First-principles data

Compound; Space group; Case; Method; Remark; Result
β-gallium(III) oxide; C2/m; Fe–Sn complex (Fe_Ga–Sn_Ga), charge +1, spin 5/2, on the Ga site with 6 O at a mean 2.00 Å and the Ga site with 6 O at a mean 2.00 Å, about C1 symmetry, nucleus: O with 2 Ga at 1.84 to 1.95 Å and 1 Fe at 1.93 Å, 1.93 Å from the atom with the most spin; hybrid DFT (HSE06); -; "isotropic ¹⁷O hyperfine coupling a -13.5 MHz; axial ¹⁷O hyperfine coupling b (A∥ = a + 2b) -2.60 MHz; quadrupole coupling eQVzz/h of ¹⁷O 4.21 MHz; field-gradient asymmetry η 0.70; net spin on the atom (in its Voronoi cell) 0.154 electrons; net s spin on the atom (in its PAW sphere) 0.008 electrons"
GaN(0001) with a mixed termination of 75% Ga–NH2 and 25% Ga–NH3; -; etch step *Ga + *NH2 + HI(g) → *Ga-I + NH3(g) (HI turning NH2 into NH3), cell area 1.05 nm²; transition-state theory on r2SCAN+rVV10; "not checked against measurements; a higher saddle may lie on the way; the polar slab has an unscreened field; the saddle covers only a later part of the step; the saddle may be that of another motion"; "log10 of the rate of crossing the barrier in s⁻¹ (from the gas at 1 Torr, per free site, 25 °C) -1.2; log10 of the rate of crossing the barrier in s⁻¹ (from the gas at 1 Torr, per free site, 250 °C) -0.3; log10 of the rate of crossing the barrier in s⁻¹ (from the gas at 1 Torr, per free site, 600 °C) 0.2; log10 of the rate constant of crossing the barrier in s⁻¹ (from the start of the path, 25 °C) -7.1; log10 of the rate constant of crossing the barrier in s⁻¹ (from the start of the path, 250 °C) 1.1; log10 of the rate constant of crossing the barrier in s⁻¹ (from the start of the path, 600 °C) 5.4"
w-Ga0.67Sc0.33N(0001) capacitor (Cu(111) electrodes, shorted, V = 0); -; thickness 8 cation planes, cation-ordered alloy (zigzag chains of the less abundant cation), fcc-Cu strained in plane to the ferroelectric, atomically sharp interfaces, monodomain; r2SCAN+rVV10; the same calculation in HSE06 missed its lab check; "electron barrier (interface that the polarization points away from) 1.83 eV; electron barrier (interface that the polarization points toward) 1.86 eV; hole barrier (interface that the polarization points away from) 1.65 eV; hole barrier (interface that the polarization points toward) 1.62 eV"
(0001)-oriented β-Si3N4 capped with F and NH at respective areal densities of 6.0 and 6.0 per nm²; -; "etch step (*N)SiF3 + HF(g) → *NH + SiF4(g) (HF breaking the last Si-N back bond; once the site has reacted with 2 HF), in-plane cell area of 1.50 nm²"; rev-vdW-DF2//r2SCAN+rVV10; not checked against measurements; "adsorption energy before reaction (negative if bound) -0.30 eV; reaction energy (from the separated reactants to the separated products) -0.79 eV; reaction energy (from the separated reactants to the adsorbed products, before desorption) -0.99 eV; desorption energy of the gaseous product 0.20 eV"
clean low-quartz SiO2(0001) terminated by siloxane bridges; -; "band of the antisymmetric C-H stretch of CH3 bonded to N (the lower in wavenumber of 2 such; 2 modes per cell) at the reacting site after the step SiMe3(NMe2) → SiMe3* + NMe2*, simulation cell of 1.4 nm²"; DFT (PBEsol); the product may have lower forms; mean length of the stretching bonds 1.108 Å
In interstitial in a-La2Si2O7; -; for q = 0, averaged over cells with only the lowest-energy site of each counted; r2SCAN+rVV10 on r2SCAN geometries; "not checked against measurements; a learned potential made the glass"; "solution energy (against bulk In) 1.84 eV; solution energy (against a free In atom) -0.80 eV"
O-deficient site (V_O) with 2 H added, close to the monoclinic HfO2(001)/a-SiO2 interface; -; 2.5 Å from interface 1, on the monoclinic HfO2 side; hybrid DFT (HSE06); "one site in one model; this method missed its lab check"; isotropic Hf-177 hyperfine coupling of the atom with the most spin (charge state +1) -4.5 MHz
SiH2CH3 on the Ni/Si-terminated (111) facet of NiSi after preadsorption of 1.9 Cp rings per nm²; -; A = 1.54 nm²; r2SCAN+rVV10//rev-vdW-DF2; "the same calculation in rev-vdW-DF2 missed its lab check on clean surfaces; the clean surface's cell may differ in width"; change in adsorption energy from the clean surface (positive if weaker) 0.02 eV
a-In-Ga-O (cation ratio In:Ga = 1:2); -; Ga atom (bonded to 4 O at 1.83 to 1.89 Å), defect-free quenched configuration #5; DFT (r2SCAN); "such values missed their lab check; a learned potential made the glass; the sign means little, as η is near 1"; "quadrupole coupling C_Q of ⁷¹Ga 18.0 MHz; field-gradient asymmetry η 0.99"
zinc-blende boron nitride; -; Be–vacancy complex (Be_B–V_N), charge 0, atom: N with 3 B at 1.52 to 1.54 Å and 1 Be at 1.63 Å, 1.6 Å from the defect; PBEsol ΔSCF on r2SCAN geometries; such values missed their lab check; core-level N 1s binding-energy shift (relative to the perfect crystal) -0.94 eV
breaking of the silicon–nitrogen bond of Si(CH2SiH3)(OH)2-NHSiH3, a cluster mimicking SiCN, by the F⁻ anion with the NH4⁺ cation in water; -; 3 extra explicit H2O, [preassociated etchant] = 1 M, associative mechanism; PBE0-D3(BJ)/SMD//B3LYP-D4; "this method missed its lab check; in ωB97M-V/SMD it lies below a neighboring minimum, so is no barrier from that side"; "Gibbs energy of the third transition state relative to the separated reactants (H transfer, 25 °C) 32.9 kJ/mol; Gibbs energy of the fourth transition state relative to the separated reactants (Si-N breaks, 25 °C) 38.0 kJ/mol"
Si(OH)F2-GeH3 (SiGe cluster model) + H2O at TS1 of aqueous Si-Ge bond cleavage; -; "3 further explicit waters, in pure water, associative path; at this point: Si-O forms and 2 H transfers"; B3LYP-D4/C-PCM; -; "Si-Ge distance (bond to the leaving group) 2.403 Å; magnitude of the imaginary frequency 496 cm-1; Si-O distance (forming bond) 1.808 Å; angle between the forming bond and the bond to the leaving group 90 degrees"
the aqueous cleavage of the Zr-O bond of Zr(OH)3-OZr(OH)3 (a cluster model of ZrO2) by F⁻; -; 1 further explicit water, etchant at 1 mol/L, a path on which the metal first binds the new group; LC-ωPBE-D3(BJ)/SMD//B3LYP-D4; "this method missed its lab check; the metal has fewer neighbors than in many solids, so may react far more easily than its film; the metal may hold too few waters; with so few waters the barrier may be far off; ωB97M-V's barriers on metals are below measured ones; forms with a further bridge, which can be much lower, were left out"; "Gibbs energy barrier at 25 °C (largest rise from the reactants or any minimum reached first) 61.6 kJ/mol; log10 of the Eyring rate per bond in s⁻¹ (25 °C, 1 mol/L of etchant) 2.0"
cubic gallium(III) arsenide; -; Os on the Ga site, S = 1/2 center, net charge 0, symmetry ~C3v; PBEsol on HSE06 geometries; sensitive to the k-mesh; "net spin on all the As atoms 0.33 electrons; net spin on all the Ga atoms 0.27 electrons; net spin on all the Os atoms 0.40 electrons"
HfZrO4; Pc; Mg on Hf's site next to Ta on Hf's site, an ordered alloy, in its lowest form at each charge; DD-r2SCAN; "the supercell may bias an open shell's anisotropy; not checked against measurements"; "lowest principal value of the elastic dipole (positive if it expands the crystal) (charge -2, Fermi level at the valence band top) -3.0 eV; middle principal value of the elastic dipole (positive if it expands the crystal) (charge -2, Fermi level at the valence band top) 2.8 eV; highest principal value of the elastic dipole (positive if it expands the crystal) (charge -2, Fermi level at the valence band top) 5.8 eV"
solid Ca(C5Me5)2(thf)2; -; molecular solid, C2/c, 4 f.u. per primitive cell, assumed isostructural with the strontium analogue; rev-vdW-DF2; "this method missed its lab check on differences between like compounds; this functional's sublimation energies depend on the pseudopotentials"; "static sublimation energy (no vibrations) 170.6 kJ/mol; sublimation enthalpy at 298 K (estimated as the static energy minus 2RT) 165.6 kJ/mol; energy to separate the crystal into unrelaxed molecules 185.8 kJ/mol; energy change of a free molecule on relaxing from its shape in the crystal -15.3 kJ/mol"
a-Ga-Zn-O (cation ratio Ga:Zn = 5:1); -; "O atom (bonded to 2 Ga and 1 Zn; 3.08 Å from the defect) at an O vacancy holding one H (charge +1; as H on metal; the missing O was bonded to 3 Ga; nearest metals Ga at 1.7 Å, Ga at 2.3 Å, Ga at 2.5 Å, Ga at 2.9 Å and Ga at 3.3 Å)"; DFT (r2SCAN); "not checked against measurements; a learned potential made the glass; without the cell's charged background, about 0.2 eV higher per unit of positive charge; with the core hole its sign may differ"; "initial-state O 1s binding-energy shift (relative to its element's mean in the defect-free film) -0.17 eV; initial-state O 1s binding-energy shift (relative to the same atom without the defect) 0.08 eV"
amorphous Al2O3 layer between (110)-oriented molybdenum electrodes with an additional 6.2 oxygen atoms per square nanometre; -; "Mo atom (bonded to 2 O at 2.02 to 2.19 Å and 7 Mo at 2.55 to 3.16 Å; bonded to the added O; in the electrode's outer plane) at interstitial O (1.1 Å outside the electrode's outer plane) in a stack"; DFT (r2SCAN); "one small model of the interface; the stack has a lower, rebuilt form"; Bader charge of Mo (ground state) 0.58 e
rutile TiO2 with 2 La for Ti and 1 W for Ti in 16 formula units; -; lowest arrangement found, stress-free, space group P1, the ideal rutile cell's axes a ≤ b; r2SCAN+rVV10; "this method missed its lab check; the rutile cell is partly reconstructed; the rutile cell can't hold a distortion that may lower it; the cell is polar, so this may be a frozen ferroelectric's response; undoped rutile TiO2 comes out much too soft"; "soft-mode frequency along a 64 cm-1; soft-mode frequency along b 221 cm-1; soft-mode frequency along c 125 cm-1; soft-mode share of the ionic permittivity along a 0.09; soft-mode share of the ionic permittivity along b 0.12; soft-mode share of the ionic permittivity along c 0.13"
periclase (magnesia); -; Ti on the Mg site, total magnetic moment 0 μB for q = +2 and 1 μB for q = +1; DFT (r2SCAN); "the carrier changes its orbital on the way; from an extrapolated curve; such barriers missed their lab check, and real ones can be far lower"; classical capture barrier from the configuration-coordinate curves (electron capture at charge +2) 0.72 eV
InGaZnO4; P2/m; Li on Zn's site next to Sn on Ga's site, Ga and Zn ordered in rows, charge +1, spin 1/2, about C1 symmetry, nucleus: Sn with 5 O at 1.96 to 2.08 Å, part of the defect, 4.14 Å from the atom with the most spin; hybrid DFT (HSE06); the isotropic part lacks core polarization; "principal ¹¹⁹Sn hyperfine value (smallest in size) 8.77 MHz; principal ¹¹⁹Sn hyperfine value (middle in size) 9.93 MHz; principal ¹¹⁹Sn hyperfine value (largest in size) 10.1 MHz"
initially bare Si(100), with buckled dimers (p(2×2)), then modified (added HF: 6.8 per nm²); -; recoil ejection of H from the surface, kick along the outward normal to the H atom, which has 1 H-Si bond to the surface and lies 1.88 Å below the highest atom, 1.18 nm² cell at 0 K; r2SCAN molecular dynamics; "this method missed its lab check on differences between elements' cohesive energies; from the kinematics of one elastic head-on hit from behind, so not a sputtering threshold"; "minimum He ion energy to give the threshold recoil 5.65 eV; minimum Ne ion energy to give the threshold recoil 20.0 eV; minimum Ar ion energy to give the threshold recoil 37.8 eV; minimum Kr ion energy to give the threshold recoil 77.3 eV; minimum Xe ion energy to give the threshold recoil 120 eV; minimum electron energy to give the threshold recoil 1.67 keV"
Mo at the coincidence interface of Rh(111) with bcc Ta(110); -; substitutional solute on the most compressed Rh site, one solute atom per 0.75 nm² of interface, 6:5 surface-cell coincidence, in-plane rotation of 19.5°, in-plane strains of -0.4% and -2.4% in Ta; DFT (r2SCAN); "not checked against measurements; an idealized interface, with no sites tried inside the Ta"; segregation energy from a substitutional site in bulk Rh (negative if bound) 0.14 eV
reaction Mo(PhMe)2* → Mo(PhMe)* + PhMe* on Mo(110) precovered with 9.1 NH per nm²; -; A = 1.75 nm²; harmonic transition-state theory on RPBE//rev-vdW-DF2; "the layer has a lower arrangement that the search missed; the path may rise further; any barrier to entering the layer is left out; only an estimate, as no saddle converged; may be too fast, as any rise to the separated fragments isn't counted"; log10 of the reaction probability per collision from the gas (300 °C, if the layer doesn't block it) -25.4
otherwise H-passivated Ge(001)-2×1 surface; -; "reaction SiH3Cl(g) → SiH3* + Cl* (dissociative adsorption; SiH3 goes to the Ge atom and Cl to the Sn atom) at the two atoms of one dimer (bare Ge and bare Sn), surface supercell of 2.56 nm²"; transition-state theory on RPBE//r2SCAN+rVV10; "r2SCAN+rVV10 missed its lab check on barriers; a lower path may exist"; "log10 of the rate of crossing the barrier in s⁻¹ (from the gas at 1 Torr, per free site, 300 °C) -5.3; log10 of the rate of crossing the barrier in s⁻¹ (from the gas at 1 Torr, per free site, 400 °C) -4.1; log10 of the rate of crossing the barrier in s⁻¹ (from the gas at 1 Torr, per free site, 500 °C) -3.3"
reactant complex of the gas-phase ligand exchange Mo(CH2CHCH2)Cp(CO)2 + Al(C2H5)3 → Mo(C2H5)Cp(CO)2 + Al(CH2CHCH2)(C2H5)2; -; singlet state; ωB97X-D3(BJ); -; "Al-C distance (bond that the reaction forms) 2.58 Å; Al-C Mayer bond order (bond that the reaction forms) 0.32"
initially bare AlN(10-10), after adsorbing 6.5 F per nm²; -; 0.93 nm² cell; HSE06//r2SCAN+rVV10; a rebuilt layer, which a real surface needn't reach; "highest occupied level of the slab's upper half (relative to vacuum) -7.86 eV; lowest unoccupied level of the slab's upper half (relative to vacuum) -3.96 eV"
Hf(CH3) adsorbed on the Hf/N-terminated HfN(100) surface; -; -; r2SCAN+rVV10//rev-vdW-DF2; the same calculation in rev-vdW-DF2 missed its lab check; formation energy (against Hf(s), CH4(g) and H2(g)) 1.44 eV
gas-phase reaction HfFI3 + HF → HfF2I2 + HI; -; -; ωB97X-D3(BJ); -; "reaction entropy at 298 K and 1 bar 14.1 J/(mol K); zero-point contribution to the reaction enthalpy -6.6 kJ/mol"
niobium diboride (NbB2); P6/mmm; Pt diffusing interstitially; RPBE on r2SCAN geometries; not checked against measurements; "migration barrier (within the (001) plane) 4.39 eV; upper bound on the migration barrier (in all three dimensions) 4.45 eV; solution energy at the highest saddle (against bulk Pt) 10.86 eV; energy of the true interstitial above the lowest form, where it takes a host atom's site 4.31 eV; migration barrier as a true interstitial, never resting on a host atom's site 0.07 eV"
reaction Rh(MeCp)(chd)* → Rh(MeCp)* + chd* on Rh(100); -; chd: 1,3-cyclohexadiene; rev-vdW-DF2; "this method puts whole depositions too far uphill; an adsorbed state has a lower form, perhaps behind a barrier; a ligand is bound by another atom than usual; an adsorbate's ring lies on the surface, and has nearly left its metal"; reaction energy (each species adsorbed separately) -2.88 eV
reaction Sc(Me-amd)Cp2* → ScCp2* + Me-amd* on Al/Sc-terminated Al3Sc(111) precovered with 2.5 CH3CH(CH2)CH3 per nm²; -; 2.03 nm² cell, Me-amd: N,N'-dimethylacetamidinate; rev-vdW-DF2; the barrier may be far too high, as the path may not begin at the reactant's lowest pose; "Sc-N distance in the transition state (breaking bond) 2.84 Å; magnitude of the transition state's imaginary frequency (rigid slab) 106 cm-1; net Bader charge on the adsorbate in the transition state -1.54 e; zero-point correction to the forward barrier -0.08 eV"